Relaxed structures from a DFT study of the reaction Si3H8* → SiH3SiHSiH3* + H* on Ru/Si-terminated CsCl-type RuSi(110) precovered with 12.3 O per nm²

They can include metastable forms and reference structures, such as a clean host or a free molecule. Learned potentials proposed many of the starting structures, and made any amorphous part.

A slab (O12Ru32Si32), relaxed in rev-vdW-DF2 with the first 32 atoms held:
76
Lattice="10.1525 0 0 -3.3842 9.5719 0 0 0 25" pbc="T T F"
Ru 0.846 1.196 6
Si 3.384 1.196 6
Ru 5.922 1.196 6
Si 8.46 1.196 6
Si 0 3.59 6
Ru 2.538 3.59 6
Si 5.076 3.59 6
Ru 7.614 3.59 6
Ru -0.846 5.982 6
Si 1.692 5.982 6
Ru 4.23 5.982 6
Si 6.768 5.982 6
Si -1.692 8.375 6
Ru 0.846 8.375 6
Si 3.384 8.375 6
Ru 5.922 8.375 6
Si 0 0 8.072
Ru 2.538 0 8.072
Si 5.076 0 8.072
Ru 7.614 0 8.072
Ru -0.846 2.393 8.072
Si 1.692 2.393 8.072
Ru 4.23 2.393 8.072
Si 6.768 2.393 8.072
Si -1.692 4.786 8.072
Ru 0.846 4.786 8.072
Si 3.384 4.786 8.072
Ru 5.922 4.786 8.072
Ru -2.538 7.179 8.072
Si 0 7.179 8.072
Ru 2.538 7.179 8.072
Si 5.076 7.179 8.072
Ru 5.992 1.2 10.034
Ru 7.588 3.653 9.986
Ru 4.232 5.979 10.041
Ru 5.918 8.346 9.99
Ru 0.803 1.161 10.084
Si 3.327 1.223 10.11
Ru 2.533 3.591 10.056
Si 1.675 5.946 10.12
Ru -0.829 6.003 10.056
Si -1.674 8.365 10.149
Ru 0.909 8.413 10.073
Si 8.473 1.37 10.165
Si 0.019 3.588 10.194
Si 5.051 3.64 10.165
Si 6.718 5.986 10.201
Si 3.405 8.377 10.217
Ru 4.401 2.259 12.054
Ru 2.499 7.022 12.081
Ru 7.581 7.214 12.066
Ru -0.827 9.524 12.078
Ru 5.207 9.527 12.092
Ru 9.041 2.736 12.152
Ru 6.07 4.673 12.217
Ru 0.78 4.846 12.181
Si 6.842 1.696 12.276
Si 1.56 9.12 12.523
Si 8.374 4.993 12.631
Si -0.231 7.092 12.707
O 4.308 7.808 12.953
O 2.791 1.683 13.14
O 2.484 5.348 13.242
O 5.862 0.701 13.355
O 0.536 3.189 13.406
O 4.714 3.72 13.457
Si -3.014 9.361 13.484
Si 5.409 6.696 13.596
O 0.555 8.288 13.68
O -0.781 5.864 13.794
Si 1.689 2.326 14.159
Si 3.558 4.594 14.231
O 6.624 7.807 14.192
O 0.884 0.936 14.657
O 4.48 5.872 14.788
O 2.615 3.447 15.018
